Al2PN [Cm], (010) surface, 15.6 Å film by HSE06@PBE -> ionization potential 6.01 eV
Ta2Ni2GeSi [Pmc21], (010) surface, 21.2 Å film by HSE06 hybrid DFT (remark: doubtful: it includes the strain energy of another functional's geometry) -> γ_surf 2.74 J m-2
Hf2TaSe4Te2 [C2/m, No. 12] by r2SCAN+D3(BJ) -> V/N 26.3 Å³ per atom
soluble anhydrite (CaSO4) [P6422, No. 181], Ta at the S position (Ta_S), sublattice concentration 1/6 by r2SCAN meta-GGA -> total spin moment per cell 1 Bohr magnetons, largest single-site spin moment (m_max) 0.167 Bohr magnetons